First-principles data

alpha-quartz SiO₂, S-O pair (S_O–Oᵢ) by DFT-HSE06 (remark: S_O–O_i(+2) has rearranged away from the named sites; the host may rearrange around S_O–O_i(+2)) => total magnetisation (charge state +2) 0 Bohr magnetons
Cu2O (Pn-3m), Na on Cu's site next to a vacancy of Cu by DFT-HSE06 => total magnetisation (charge state -1) 0 Bohr magnetons
c-In₂O₃, Hf-F pair (Hf_In–Fᵢ) by DFT-HSE06 (remark: Hf_In–F_i can rearrange into a lower defect) => total magnetisation (charge state +1) 1 Bohr magnetons, total magnetisation (charge state 0) 0 Bohr magnetons
anatase TiO₂ (I4₁/amd), Mg atom occupying a Ti lattice site (Mg_Ti) by DFT-HSE06 => total magnetisation (charge state 0) 0 Bohr magnetons, total magnetisation (charge state -2) 0 Bohr magnetons
beta-Si₃N₄, C-Ge pair (C_N–Ge_Si) by DFT-HSE06 (remark: some electrons of C_N–Ge_Si(-3) may be the host's own) => total magnetisation (charge state -3) 0 Bohr magnetons
beta-Ga2O3 (C2/m), Be on Ga's site next to Cl on O's site by DFT-HSE06 => total magnetisation (charge state +1) 1 Bohr magnetons, total magnetisation (charge state 0) 0 Bohr magnetons
ordered Hf₀.₅Zr₀.₅O₂ (Pc), Si-O pair (Si_Hf–Oᵢ), an ordered alloy by DFT-HSE06 => total magnetisation (charge state +2) 0 Bohr magnetons, total magnetisation (charge state 0) 0 Bohr magnetons, total magnetisation (charge state -2) 0 Bohr magnetons
monoclinic HfO2 (P21/c), In on Hf's site next to Ta on Hf's site by DFT-HSE06 => total magnetisation (charge state +1) 1 Bohr magnetons, total magnetisation (charge state 0) 0 Bohr magnetons, total magnetisation (charge state -1) 1 Bohr magnetons, total magnetisation (charge state -2) 2 Bohr magnetons
theta-Al₂O₃ (C2/m), N atom occupying an O lattice site (N_O) by DFT-HSE06 => total magnetisation (charge state +3) 0 Bohr magnetons, total magnetisation (charge state +2) 1 Bohr magnetons, total magnetisation (charge state +1) 0 Bohr magnetons, total magnetisation (charge state 0) 1 Bohr magnetons, total magnetisation (charge state -1) 0 Bohr magnetons
cubic Y₂O₃ (Ia3̄), Ca-Ge pair (Ca_Y–Ge_Y) by DFT-HSE06 (remark: some electrons of Ca_Y–Ge_Y(-3) may be the host's own) => total magnetisation (charge state -3) 1 Bohr magnetons
zinc-blende GaSb (F-43m), Zn on Ga's site next to Zn on Ga's site by DFT-HSE06 => total magnetisation (charge state -2) 0 Bohr magnetons
wurtzite AlN (P63mc), Zn on Al's site next to a vacancy of N by DFT-HSE06 => total magnetisation (charge state +2) 0 Bohr magnetons, total magnetisation (charge state +1) 1 Bohr magnetons, total magnetisation (charge state 0) 0 Bohr magnetons, total magnetisation (charge state -1) 1 Bohr magnetons, total magnetisation (charge state -2) 0 Bohr magnetons